compound	system	method	shortest non-bonded adsorbate H to surface F distance [Å]
BMe3 adsorbed on fluorinated α-Al2O3(0001), with 15.3 bridging F per nm²	adsorbed as the whole molecule, 0.73 per square nanometre	r2SCAN+rVV10	2.62